rev-vdW-DF2 gives the reaction CH3F* → CH3* + F* on Al-terminated D023-ZrAl3(110) (remark: not checked against measurements) a reaction energy (each species adsorbed separately) of -2.44 eV. r2SCAN+rVV10 gives the reaction Ca-O + NH3 → Ca-NH2 + H-O of one molecule with one Ca-O bond in CaMgSi2O6 with an amorphous structure (at one 2.36 Å bond picked as typical, with the attacked Ca bonded to 6 O, and the leaving O to 1 Si, 1 Mg and 1 Ca at angles of 104° and 129° to the bond) (remark: this method missed its lab check on reaction energies; a learned potential made the glass; other bonds change too; the search is unsure in glasses with a metal; the attacked bond doesn't fully break) a reaction energy (from the free gas and the empty glass, negative if favourable) of 1.72 eV. rev-vdW-DF2 gives CHCHCHCHCH* dissociation into CHCHCH* and C2H2* on the Co/Si-terminated CoSi2(110) surface (remark: not checked against measurements) a reaction energy (each species adsorbed separately) of -0.95 eV. r2SCAN+rVV10//rev-vdW-DF2 predicts that Ti(CH3)Cl(a) → Ti(CH3)(a) + Cl(a) on Ti5Si3(0001)-Si/Ti (remark: this method puts whole depositions too far uphill; run without spin, with rev-vdW-DF2's change with spin added; the program warned about an electronic state) has a reaction energy (each species adsorbed separately) of -0.42 eV. RPBE//r2SCAN+rVV10 gives the etch step HF(g) → F (on 1 La) + H (on 1 O) (HF splitting its H-F bond, starting over La and O) on adsorbate-free hexagonal La2O3(0001) (1.20 nm² cell) (remark: not checked against measurements) a reaction energy (from the separated reactants to the product) of -0.98 eV. r2SCAN+rVV10//rev-vdW-DF2 gives the reaction Ru(acac)2(CO)2* + O* → Ru(acac)(CO)2* + CH3C(O)2CHC(CH3)O* on Ru(10-11) (acac: acetylacetonate) (remark: this method puts whole depositions too far uphill) a reaction energy (each species adsorbed separately) of -0.17 eV. optB88-vdW//rev-vdW-DF2 predicts that CH2C* → CH2* + C* on Al-terminated NiAl(100) (remark: not checked against measurements) has a reaction energy (each species adsorbed separately) of -0.93 eV. rev-vdW-DF2 predicts that the reaction Al(dmap)I* → AlI* + dmap* on Al/Cu-terminated η2-CuAl(001) (axes b < c < a) (dmap: 1-dimethylamino-2-propoxide) (remark: this method puts whole depositions too far uphill) has a reaction energy (each species adsorbed separately) of 0.46 eV. rev-vdW-DF2 predicts that the surface step CH3OH* → CH3* + OH* on Ir (111) precovered by 1.9 (Cp) per nm² (1.61 nm² cell) (remark: not checked against measurements; the layer has a lower arrangement that the search missed) has a reaction energy (each species adsorbed separately) of -0.21 eV. RPBE//rev-vdW-DF2 gives the reaction (Cp)* → CHCHCHCHCH* on Al/Ru-terminated RuAl(110) (remark: not checked against measurements) a reaction energy (each species adsorbed separately) of 0.42 eV. rev-vdW-DF2//r2SCAN+rVV10 gives the etch step (*O)3Si(OH) + HF(g) + NH3(g) → (*O)2SiF(OH) + *OH + NH3(g) (HF breaking the Si-O back bond, with NH3 as the proton's relay) on amorphous SiO2 terminated by -OSi(CH₃)₃ at 2.1 nm⁻² and -OH at 2.1 nm⁻² (at the Si that starts bonded to O at 1.60, O at 1.61, O at 1.62 and O at 1.65 Å, whose 1.61 Å bond breaks, 1.45 nm² cell) (remark: not checked against measurements; one patch of a glass that a learned potential made; one site of one small amorphous model) a reaction energy (from the separated reactants to the separated products) of 0.81 eV, a reaction energy (from the separated reactants to the separated products, at the best site found) of -0.94 eV and a reaction energy (from the separated reactants to the adsorbed products, before desorption) of 0.21 eV. r2SCAN+rVV10//rev-vdW-DF2 gives the reaction Al(N(CH3)2)(Me-amd)* → Al(Me-amd)* + N(CH3)2* on Al/Cu-terminated θ-CuAl2(101) (Me-amd: N,N'-dimethylacetamidinate) (remark: this method puts whole depositions too far uphill) a reaction energy (each species adsorbed separately) of 0.04 eV. PBE0-D3(BJ) on r2SCAN+rVV10 geometries gives the reaction Si-O + CH3OH → Si-OCH3 + H-O of one molecule with one Si-O bond in organosilicate glass (SiCOH) with one methyl group to three Si (modelled as Si30C10O55H30) (lowest found in a search over such bonds) (remark: the same calculation in r2SCAN+rVV10 missed its lab check on reaction energies; the glass is a bond-switching model) a reaction energy (from the free gas and the empty glass, negative if favourable) of -0.78 eV. r2SCAN+rVV10//rev-vdW-DF2 predicts that the dissociation of MoCl3* into MoCl2* and Cl* on the Si-terminated Mo3Si(110) surface precovered with 17.7 Si atoms/nm² (1.35 nm² cell) (remark: this method puts whole depositions too far uphill; the surface itself rearranges; an adsorbed state may be short-lived; the search may have missed a lower arrangement of the layer) has a reaction energy (each species adsorbed separately) of -0.61 eV. rev-vdW-DF2 predicts that the elementary step SiCl3N(CH3)2* → N(CH3)2* + SiCl3* over (Ni,Si)-terminated NiSi(010) indexed with b < a < c (remark: not checked against measurements) has a reaction energy (each species adsorbed separately) of -1.03 eV. r2SCAN+rVV10 gives the reaction Si-Si + CH3OH → Si-OCH3 + H-Si of one molecule with one Si-Si bond in amorphous H12Si108 (a-Si:H, 10 at.% H) (lowest found in a search over such bonds) (remark: this method missed its lab check on reaction energies; a learned potential made the glass; some cells of the glass have a lower form; includes a settling of the glass itself) a reaction energy (from the free gas and the empty glass, negative if favourable) of -2.04 eV. r2SCAN+rVV10//rev-vdW-DF2 gives the reaction Ni(iPr-amd)2* + H* → Ni(iPr-amd)* + HiPr-amd* on Si-terminated NiSi2(111) (HiPr-amd: N,N'-diisopropylacetamidine, iPr-amd: N,N'-diisopropylacetamidinate) (remark: this method puts whole depositions too far uphill) a reaction energy (each species adsorbed separately) of -1.75 eV. RPBE//rev-vdW-DF2 gives SiH3Cl* dissociation into SiH2Cl* and H* on the Si-terminated (112) surface of tetragonal WSi2 with 12.9 preadsorbed O atoms per nm² (1.24 nm² cell) (remark: not checked against measurements; the surface itself rearranges; it may split as it lands; may include a further rebuilding of the surface) a reaction energy (each species adsorbed separately) of 0.04 eV. rev-vdW-DF2 predicts that the reaction Pt(CH3)2(cod)* + O* → Pt(cyclo[CH2CH2CHCHCH2CHCHCH])(CH3)2* + OH* on Pt(111) (cod: 1,5-cyclooctadiene) (remark: this method puts whole depositions too far uphill; an adsorbate's ring lies on the surface, and has nearly left its metal) has a reaction energy (each species adsorbed separately) of -0.44 eV. RPBE//rev-vdW-DF2 gives splitting of Al(CH3)3* into co-products Al(CH3)2* and CH3* on the (100) face of rhodium (remark: this method puts whole depositions too far uphill) a reaction energy (each species adsorbed separately) of -0.26 eV. r2SCAN+rVV10 predicts that the reaction W(CO)5* → W(CO)4* + CO* (further dissociation; following W(CO)6 → W(CO)5* + CO*; the grafted W is bonded to four Cu of the surface) on Cu(111) clean surface (0.88 nm² cell) (remark: not checked against measurements) has a reaction energy of 0.50 eV. RPBE//rev-vdW-DF2 predicts that CH3C(CH2)CH3(a) → CH3C(CH2)CH2(a) + H(a) on HfN(100)-Hf/N (remark: not checked against measurements) has a reaction energy (each species adsorbed separately) of -0.62 eV. HSE06-D3(BJ)//r2SCAN+rVV10 predicts that the etch step (*Ge)(*GeH)2GeCl + Cl2(g) → (*Ge)(*GeH)GeCl2 + *GeHCl (Cl2 breaking the Ge-Ge chain bond) on Ge(110) with a monolayer of H (one on each outermost Ge atom) (1.36 nm² cell) (remark: not checked against measurements; a ligand bridges two atoms, which the equation doesn't show; other bonds change too) has a reaction energy (from the separated reactants to the product) of -0.63 eV. r2SCAN+rVV10 predicts that the reaction WF5* → WF4* + F* (further dissociation; following WF6 → WF5* + F*; the grafted W is bonded to one O of the surface) on bare wurtzite ZnO(10-10) (1.34 nm² cell) (remark: not checked against measurements; the initial surface has a lower form) has a reaction energy of 0.11 eV and a reaction energy (to the product, at the best site found) of -1.31 eV.